According to r2SCAN+rVV10, a CuInP2S6-type monolayer of AgBiP2Se6 (uniform polarization reversal at fixed lattice, starting with the dipole pointing up, s is the path length over all atoms) (remark: not checked against measurements) has a height of the mobile cation above the layer's middle at s = 0.06 Å of 0.20 Å, a height of the mobile cation above the layer's middle at s = 0.16 Å of 0.14 Å, a height of the mobile cation above the layer's middle at s = 0.25 Å of 0.09 Å, a height of the mobile cation above the layer's middle at s = 0.33 Å of 0.04 Å and a height of the mobile cation above the layer's middle at s = 0.41 Å of 0.00 Å.